First-principles data

Experimentally, TaN (P-62m) has a density of 13800 kg/m³, or 13.8 g/cm³ (ε, hexagonal) and a cohesive energy of 7.8 eV per atom (hexagonal, atomization enthalpy at 298 K, thermochemical cycle). With r²SCAN, we obtain for TaN (P$\bar{6}$2m, #189) a density of 14.25 g/cm³, an energy above competing phases of -108 meV/atom, a cohesive energy of 7.73 eV/atom and a states at Fermi level of 0.08 per eV per atom.